DFT results

We ran rVV10 on an aluminum dopant on an indium site (site 2 of 5) in trigonal Ag9In5 (P3m1) (20% Al-doped) and found that its density of states within about 0.4 eV of the Fermi level is 0.322 states/eV per atom.

When a neutral ruthenium monovacancy (site 1 of 3) in tetragonal CoGa4La2Ru3 (P-4m2) (calculated in a cell of 30 atoms) is calculated with r2SCAN, the density of states within about 0.4 eV of the Fermi level is 0.680 states/eV per atom.

We ran r2SCAN on the (110) surface plane of tetragonal Co4Ti3V (P4/mmm) (film 8.3 angstroms in thickness) (remark: doubtful) and found that its mean distance to the nearest neighbour is 2.463 Å, its distance between the film's outermost nuclei is 6.495 Å and its shortest distance between two atoms is 2.396 Å.

When an iron dopant on a tin site in tetragonal tin disulfide (I41/amd) (1 of 8 replaced) is calculated with PBEsol, the lattice constant a is 7.263 Å, the lattice constant c is 10.23 Å, the mean distance from the doped site to its 6 nearest neighbours is 2.297 Å and the change in volume per atom is -2.965 %.

When the (110) surface of Sr2PtH6 (Cmce) (7.7 Å film) is calculated with N12-SX, the electron affinity is 1.4 eV.

We ran N12 on the (110) surface plane of tetragonal AlRu3Ti2 (P4/mmm) (film 8.6 angstroms in thickness) and found that its work function is 4.3 eV.

We ran rVV10 on a zinc dopant on a sulfur site (site 2 of 3) in monoclinic zirconium trisulfide (P21/m) (1 of 36 replaced) (remark: doubtful: the k-mesh, or the interpolation on it, may be too coarse) and found that its lattice constant a is 5.100 Å, its lattice constant b is 3.675 Å, its lattice constant c is 9.047 Å, its mean distance from the doped site to its nearest neighbour is 2.312 Å and its change in volume per atom is -1.577 %.

When an atomically thin sheet of monoclinic ordered HfS0.5Se1.5 (P2/m) (layer count 2) is calculated with rVV10, the hole mass (harmonic mean over directions) is 0.196 m_e.

When a lanthanum dopant on a strontium site in trigonal AgCu2Sb2Sr (P-3m1) (1 of 4 replaced) is calculated with r2SCAN, the density of states within about 0.4 eV of the Fermi level is 0.381 states/eV per atom.

When a cadmium dopant on a bismuth site in triclinic Bi2MnO8Pd3 (P-1) (1 of 4 replaced) is calculated with TM (remark: doubtful: it includes the strain energy of another functional's geometry), the substitution energy is 0.5 eV.

We ran rev-vdW-DF2 on monoclinic CaMg8Pt4Sr2Y (Cm) (remark: doubtful: it includes the strain energy of another functional's geometry) and found that its energy of mixing from SrCaMg4Pt2 and SrYMg4Pt2 in the Amm2 structure is 0.191 meV/atom.

We ran N12 on neutral lithium in an interstitial position in trigonal BaCuIO6 (P312) (calculated in a cell of 54 atoms) and found that its net spin moment of the cell is 11 μB and its largest spin moment on one atom is 0.784 μB.

When a neutral yttrium monovacancy in tetragonal Mg3Pd4Y (P4/mmm) (supercell size: 32 atoms, reference: pure elements) is calculated with mBEEF (remark: doubtful: it includes the strain energy of another functional's geometry), the formation energy is 3.2 eV.

We ran PBEsol on the (100) surface plane of tetragonal NiPdSb2Sr (P4/nmm) (film 6.8 angstroms in thickness) and found that its density of states within about 0.2 eV of the Fermi level is 0.783 states/eV per atom.

We ran HSE06 on a copper dopant on a silver site in cubic AgMgY2 (Fm-3m) (1 of 8 replaced) and found that its substitution energy is 0.4 eV.

We ran HSE12 on tetragonal SnZr2 (P4/nmm) and found that its density of states within about 0.4 eV of the Fermi level is 0.585 states/eV per atom.